Computed values

Within HSE, the beryllium-vacancy pair (Be$_{\mathrm{Ga}}$–V$_{\mathrm{As}}$) in cubic GaAs (charge -1, spin 1/2, about Cs symmetry, nucleus: Be with 3 As at 2.20 to 2.21 Å, part of the defect, 4.31 Å from the atom with the most spin) (remark: this charge is never the stable one) is found to have an isotropic ⁹Be HFCC a$_{iso}$ of -0.03 MHz, a dipolar hyperfine coupling constant T of ⁹Be (A∥ = a$_{iso}$ + 2T) of -0.09 MHz, a C$_Q$(⁹Be) of 1.72 MHz, a η$_Q$ of 0.03 and a spin density integrated over the atom's Voronoi cell of 0.003 electrons. A Ga atom (bonded to 4 O; 3.72 Å from the defect) at interstitial H (charge -1; as H on metal; nearest metals Ga at 1.8 Å, In at 2.1 Å, In at 2.4 Å, In at 3.3 Å and Ga at 3.5 Å) in amorphous In-Ga oxide (In:Ga = 1:2) was studied in r²SCAN (remark: such values missed their lab check; a learned potential made the glass; usually not the lowest form at this charge; includes a lasting rearrangement of the glass), where its C_Q (e²qQ/h) of ⁷¹Ga equals 22.8 MHz and its asymmetry parameter η of the electric field gradient tensor equals 0.47. Ir on Ge's site in rutile GeO2 [P42/mnm] was studied in DD-RSH-CAM, where its ZPL energy for electron capture by the +1 charge state equals 3.06 eV, its structural relaxation energy after a defect of charge +1 captures an electron equals 0.81 eV, its avg. phonon energy (e⁻ capture at q = +1) equals 93 meV, its lower limit on the Huang–Rhys factor for electron capture by a center of charge +1 equals 8.7, its configuration-coordinate crossing-point barrier for electron capture by the +1 charge state equals 1.55 eV and its luminescence band maximum for radiative capture of an electron by the defect with charge +1 equals 2.25 eV. A Ga atom (bonded to 4 O; to 5 O without the defect; 3.48 Å from the defect) at an O vacancy holding two H (charge +2; as one H on metal and a hydroxyl; the missing O was bonded to 2 Ga and 2 Zn; nearest metals Ga at 1.7 Å, Ga at 2.3 Å, Zn at 2.4 Å, Zn at 2.5 Å and Ga at 3.5 Å) in gallium zinc oxide (amorphous, 2 Ga per 1 Zn) was studied in r²SCAN (remark: not checked against measurements; a learned potential made the glass; without the cell's charged background, about 0.2 eV higher per unit of positive charge; with the core hole its sign may differ), where its Ga 1s binding energy shift in the initial-state approximation, relative to the Ga mean in the pristine film equals 0.42 eV and its initial-state Ga 1s core-level binding energy shift relative to the same atom in the defect-free structure equals 0.34 eV. Within r2SCAN+rVV10//rev-vdW-DF2, the dissociation of adsorbed CNH$_2$ into adsorbed CNH and H on Pt(111) (remark: the same calculation in rev-vdW-DF2 missed its lab check) is found to have an intrinsic activation energy of the surface step, from the adsorbed reactant of 1.39 eV. HF$_2$⁻ attack on a Si(GeH$_3$)$_3$-OH cluster representing SiGe with Si–O bond rupture in aqueous medium (3 further explicit waters, etchant at 1 mol/L, associative path) was studied in LC-ωPBE-D3(BJ)/SMD//B3LYP-D4 (remark: this method missed its lab check; the change with temperature is unreliable), where its log10 of the Eyring rate constant per bond (s⁻¹) at 80 °C and 1 M etchant equals 3.5. Within LAK ΔSCF on r2SCAN geometries, a Zn atom (neighbours O at 1.88, 1.92, 2.12 and 2.16 Å; nearest metal Ga at 3.04 Å; 2.79 Å from the defect) at interstitial H (charge +1; as a hydroxyl; nearest metals In at 2.5 Å, Zn at 2.5 Å, Zn at 2.8 Å, In at 2.9 Å and In at 3.0 Å) in a-InGaZnO (In:Ga:Zn = 3:2:1) (remark: not checked against measurements; a learned potential made the glass; without the cell's charged background, about 0.2 eV higher per unit of positive charge) is found to have a Zn 2p BE shift vs. mean Zn BE of the defect-free film of 0.39 eV. The lutetium-niobium pair (Lu$_{\mathrm{Hf}}$–Nb$_{\mathrm{Hf}}$) in m-HfO$_2$ (charge +1, spin 1/2, about C1 symmetry, nucleus: Nb with 7 O at 1.89 to 2.25 Å, part of the defect, 3.7 Å from the atom with the most spin) was studied in HSE (remark: transition-metal guests' couplings missed their lab check), where its ⁹³Nb HFC principal value (smallest in magnitude) equals -1.20 MHz, its intermediate-magnitude principal value of the ⁹³Nb hyperfine tensor equals -2.13 MHz, its principal component of A(⁹³Nb) with the largest absolute value equals -2.43 MHz and its core-polarisation contribution to A$_{iso}$(⁹³Nb) equals 0.08 MHz. Within RPBE//rev-vdW-DF2, CH$_3$ adsorbate on RhSi(011) in the MnP structure type (axis setting b < a < c), Si-terminated and precovered with 20.2 Rh atoms per nm² (1.58 nm² cell) (remark: the same calculation in rev-vdW-DF2 missed its lab check on clean surfaces) is found to have an adsorption energy (negative values indicate binding) of -1.95 eV and a shift in adsorption energy vs. the clean surface (positive if weaker) of 0.30 eV. Within r2SCAN on r2SCAN+rVV10 geometries, a Ta atom (bonded to 4 N, and to Ir of the surface) of intact adsorbed Ta(NtBu)(NEt2)3 on pristine Ir(111) (coverage 0.63 per nm²) is found to have a Bader atomic charge q(Ta) in the electronic ground state of 2.24 e, a q$_{Bader}$(Ta) with the core hole (hole charge included) of 1.82 e and an adsorbate's uptake of Bader electrons in response to core ionisation (overstates the charge transfer) of 1.06. Within r²SCAN, the sulfur-vacancy pair (S$_{\mathrm{O}}$–V$_{\mathrm{O}}$) in wurtzite ZnO (net spin 1 μB at charge +1 and 0 μB at charge 0) (remark: one charge is never the lowest (negative U); such values missed their lab check) is found to have a Franck–Condon relaxation energy in charge state +1 after a vertical transition from charge state 0 of 0.75 eV, a Huang–Rhys factor in charge state +1, starting from the geometry of charge state 0 of 46, an effective vibrational energy ħΩ of the charge +1 state along the +1/0 configuration coordinate of 12 meV, a Franck–Condon relaxation energy in charge state 0 after a vertical transition from charge state +1 of 0.92 eV, a Huang–Rhys factor in charge state 0, starting from the geometry of charge state +1 of 42 and an effective vibrational energy ħΩ of the charge 0 state along the +1/0 configuration coordinate of 18 meV. Within RPBE//r2SCAN+rVV10, the etch step (*N)3Si(NH2) + HF(g) + NH3(g) → (*N)2SiF(NH2) + *NH + NH3(g) (HF breaking the Si-N back bond, with NH3 as the proton's relay) on amorphous Si$_3$N$_4$ substrate covered with NH$_2$ at 4.3 per nm² and NH at 4.3 per nm² (at the Si that starts bonded to N at 1.73, N at 1.73, N at 1.79 and N at 1.79 Å, whose 1.79 Å bond breaks, 1.16 nm² cell) (remark: r2SCAN+rVV10 missed its lab check on barriers; a higher saddle may lie on the way; a lower path may exist; its edge-sharing tetrahedra may be unusually reactive; one patch of a glass that a learned potential made; one site of one small amorphous model; other bonds change too; the product has a lower form; the saddle covers only a later part of the step; the saddle covers only part of the step; the surface is metastable, as it has a lower form) is found to have an activation barrier in the backward direction from an intermediate of 0.52 eV. Zr randomly substituted for Al in Al1 Ni1 [Pm-3m] (2.8 per 100 lattice sites, or 6% of the Al sites) was studied in GGA-PBEsol, where its root mean square deviation (RMSD) of atomic positions from the lattice sites equals 0.06 Å and its largest principal lattice strain in any cell vs. the perfect crystal at the same volume (±2 points) equals 0.3 %. Germanium-site vanadium in ordered GeSe$_{0.75}$S$_{0.25}$ [P-1] (an ordered alloy, on the 2i site with 1 S + 2 Se neighbours at a mean 2.53 Å) was studied in DD-RSH-CAM, where its d$_{min}$(V–S), q = 0 equals 2.50 Å and its off-centre displacement of the V atom at charge 0 equals 0.67 Å. a single oxygen vacancy near the interface between (100)-oriented orthorhombic Hf$_{0.5}$Zr$_{0.5}$O$_2$ and the amorphous Al$_2$O$_3$ beneath it (1.0 Å into the amorphous Al2O3 from interface 2, at a site bonded to 2 Al + 1 Zr, Fermi level at the VBM of orthorhombic Hf0.5Zr0.5O2, against O2 molecules) was studied in HSE (remark: one site in one model; not checked against measurements), where its defect formation energy in charge state +1 equals 2.58 eV and its defect formation energy in charge state 0 equals 6.35 eV. a vacancy of Mo beside O on Se's site in free-standing monolayer 2H-MoSe2 was studied in HSE (remark: a charge is only barely stable), where its highest accessible stable charge state q equals 1 e and its minimum stable defect charge q$_{min}$ equals -2 e. Sc/V co-substituted Pca2₁ HfO$_2$ (Sc on 6.25% of cation sites, V on 6.25% of cation sites) (stress-free, one quasi-random Hf28Sc2V2O64 cell, lowest unconstrained path found for polarization reversal in 32 formula units) was studied in HSE06 on r2SCAN+rVV10 geometries, where its theoretical band gap (at the transition state) equals 3.58 eV. Within LAK on r2SCAN geometries, an O atom (bonded to 3 In; 3.64 Å from the defect) at interstitial H (charge +1; as a hydroxyl; nearest metals Zn at 2.4 Å, In at 2.6 Å, In at 2.8 Å, In at 2.9 Å and In at 3.0 Å) in amorphous In-Zn oxide (In:Zn = 2:1) (remark: such values missed their lab check; a learned potential made the glass; the structure isn't a minimum in HSE06) is found to have a ¹⁷O quadrupole coupling constant (C_Q) of 5.13 MHz. one Mn atom on free-standing pristine monolayer 1H-WSe2, at 4% biaxial tension (at the transition state for passing through) was studied in r2SCAN+rVV10, where its distance of the atom from the monolayer mid-plane equals 2.04 Å, its Mn Bader charge equals 0.81 e, its Mn magnetic moment (Hirshfeld) equals 3.89 μB, its total spin moment M$_{tot}$ equals 3 μB, its shortest Mn-Se distance equals 2.25 Å and its shortest Mn-W distance equals 2.50 Å. Within rev-vdW-DF2, Al(Me-amd)(CH$_3$)$_2$/RuAl(110) (Al/Ru termination) (Me-amd: N,N'-dimethylacetamidinate) (remark: some starts fell apart, so it may be short-lived) is found to have a change in zero-point vibrational energy (ZPVE) upon adsorption of 0.04 eV, an adsorbate net charge from Bader charge analysis of -0.11 e, a ΔWF on adsorption, 1.01 nm² per adsorbate of -1.35 eV and a highest harmonic vibrational frequency of the adsorbate of 3065 cm^-1. Within r²SCAN, a Ga atom (bonded to 4 O; 2.64 Å from the defect) at interstitial H (charge -1; as H on metal; nearest metals Ga at 1.7 Å, Ga at 1.8 Å, Ga at 2.6 Å, Zn at 2.7 Å and In at 3.1 Å) in a-InGaZnO (In:Ga:Zn = 1:4:1) (remark: such values missed their lab check; a learned potential made the glass; usually not the lowest form at this charge) is found to have a C_Q (e²qQ/h) of ⁷¹Ga of 11.8 MHz and an asymmetry parameter η of the electric field gradient tensor of 0.84. Within r2SCAN+rVV10, the reaction Cl* → Cl(g) (desorption of a radical) at a surface Ga atom on mixed-dimer (2×4) reconstruction of otherwise bare GaP(001) (a neighbouring P bears nothing, 2.36 nm² cell) is found to have a d_Ga-Cl of the breaking bond, before rupture of 2.19 Å. the reaction Ru(CH2CHCHCH2)(PhEt)* + O* → Ru(cyclo[C(CHCH3)CHCHCHCHCH])(CH2CHCHCH2)* + OH* on Ru(0001) precovered with 7.5 O per nm² (1.59 nm² cell, PhEt: ethylbenzene) was studied in harmonic transition-state theory on rev-vdW-DF2 (remark: this method missed its lab check on clean surfaces' barriers; an adsorbate's ring lies on the surface, and has nearly left its metal; an adsorbed state may be short-lived; the barrier may be far too high, as the path may not begin at the reactant's lowest pose; the barrier may be too low, as DFT didn't follow the whole path; may be too fast, as any rise to the separated fragments isn't counted), where its log10 of the forward reaction rate per site in s⁻¹ at unit coverages and 200 °C equals -0.2, its log10 of the forward reaction rate per site in s⁻¹ at unit coverages and 300 °C equals 2.1 and its log10 of the forward reaction rate per site in s⁻¹ at unit coverages and 400 °C equals 3.6. The reaction SiH3(NiPr2) → SiH3* + NiPr2* (dissociative adsorption) on bare Ta(110) (1.23 nm² cell) was studied in transition-state theory on r2SCAN+rVV10 (remark: this method missed its lab check on barriers; a barrierless path may exist; a lower path may exist), where its log10 k$_{ads}$→TS (k in s⁻¹) at 100 °C equals 10.6, its log10 k$_{ads}$→TS (k in s⁻¹) at 200 °C equals 11.1, its log10 k$_{ads}$→TS (k in s⁻¹) at 300 °C equals 11.5 and its log10 k$_{ads}$→TS (k in s⁻¹) at 400 °C equals 11.7. Within HSE06 at r2SCAN's lattice, sulfur-site phosphorus (P$_{\mathrm{S}}$) in zinc-blende ZnS (charge +3, C1 symmetry, local vibrational mode: the highest of 4 found about its light atoms, mainly a stretch of S-P) (remark: the defect has a further local mode, which wasn't calculated; the cell may be too small) is found to have a harmonic wavenumber for a supercell of 64 lattice sites with single-k-point sampling of 464 cm^-1. Within r²SCAN, Zr solute at the Σ13 (431)/[-111] symmetrical tilt grain boundary of fcc Cu (most stable site, one solute atom per 0.98 nm²) is found to have a nearest Cu neighbour distance from the Zr solute of 2.65 Å, a Bader charge of the zirconium solute of 1.61 e and a V$_{Voronoi}$ of the Zr solute of 15.2 Å³. A Co atom (in C11H10Co2O5; bonded to 5 C, and to 2 Co of the surface) of the adsorbed product of the step CCTBA → CO* + C11H10Co2O5* (CCTBA dissociates at its Co-C bond) on pristine Co(0001) (coverage 1.19 per nm²) was studied in r2SCAN on r2SCAN+rVV10 geometries (remark: the product may have lower forms), where its Bader atomic charge q(Co) in the electronic ground state equals 0.47 e, its q$_{Bader}$(Co) with the core hole (hole charge included) equals 0.34 e, its ground-state μ$_{spin}$(Co) equals 0.17 μB, its μ$_{spin}$(Co) with the core hole equals 0.03 μB and its adsorbate's uptake of Bader electrons in response to core ionisation (overstates the charge transfer) equals 0.96. One N2 molecule in LaAlO$_3$ glass (at one cell's bottleneck, in a ring of 2 Al, 2 La and 4 O atoms, centred 1.66 Å from the nearest atom of the undisturbed glass, closest contact N to O 2.46 Å) was studied in r2SCAN+rVV10 (remark: not checked against measurements; a learned potential made the glass; bonds of the glass change; a lower path may be missing), where its permeation activation energy E$_P$ (maximum along the most favorable pathway through the glass, measured from the free gas) equals 3.27 eV, its diffusion activation energy E$_D$ (maximum along the most favourable pathway through the glass, measured from the most stable site) equals 2.24 eV and its ΔE$_{ZPE}$ for the barrier to permeation equals 0.06 eV. interstitial fluorine in amorphous gallium zinc oxide (Ga:Zn = 1:2) (charge -1, as a fluoride ion, with F bonded to Zn at 2.04 Å, Zn at 2.11 Å, Zn at 2.14 Å) was studied in r²SCAN (remark: a learned potential made the glass), where its highest local vibrational mode frequency of the defect (harmonic, frozen host) equals 328 cm^-1 and its Bader charge on that F atom equals -0.80 e. Within PBEsol on HSE06 geometries, the lithium-zinc pair (Li$_{\mathrm{Ga}}$–Zn$_{\mathrm{Ga}}$) in monoclinic Ga$_2$O$_3$ (charge 0, spin 1/2, on the Ga site with 4 O at a mean 1.84 Å and the Ga site with 4 O at a mean 1.84 Å, about C1 symmetry) is found to have a combined contribution of all gallium atoms to the net spin magnetisation of -0.01 electrons, a combined contribution of all lithium atoms to the net spin magnetisation of 0.00 electrons, a combined contribution of all oxygen atoms to the net spin magnetisation of 1.01 electrons and a combined contribution of all zinc atoms to the net spin magnetisation of 0.01 electrons. Within r2SCAN with HSE06 band edges + a polaron self-interaction correction, silicon-site barium (Ba$_{\mathrm{Si}}$) in zircon-type ZrSiO$_4$ (remark: a charge may not be stable; the host's gap may be too narrow; the carriers probably lie mostly on the host's atoms) is found to have a (0/-) charge transition level above the VBM of 2.79 eV, a (0/-) charge transition level below the CBM of 3.65 eV, a (-/2-) charge transition level above the VBM of 2.94 eV and a (-/2-) charge transition level below the CBM of 3.51 eV. A surface Rh atom (bonded to 9 Rh, and to Cl of the adsorbate; level with the adsorbate-free surface's top heavy atom; one of 5 alike) beside the adsorbed product of the step MoOCl4 → MoOCl3* + Cl* on pristine Rh(111) (coverage 1.01 per nm²) was studied in PBEsol ΔSCF on r2SCAN+rVV10 geometries (remark: its lab check passed, but had no case like this; the product may have lower forms), where its Rh 3d5/2 binding energy (referenced to the Fermi level, calibrated to one measured line) equals 306.89 eV and its Rh 3d5/2 CLS relative to the substrate component equals -0.33 eV.